Q: What does RPBE//rev-vdW-DF2 give for *MoI2 → *MoI + *I over Mo(110) (remark: this method puts whole depositions too far uphill; a bond is so stretched that an adsorbate may be little more than its pieces)?
A: The reaction energy relative to isolated adsorbed species, without coadsorbate interactions is -0.10 eV.

Q: What does rev-vdW-DF2 give for the reaction NH3* + I* → NH2* + HI* on Si-terminated NbSi2(10-12) (remark: not checked against measurements)?
A: The reaction energy relative to isolated adsorbed species, without coadsorbate interactions is 0.93 eV.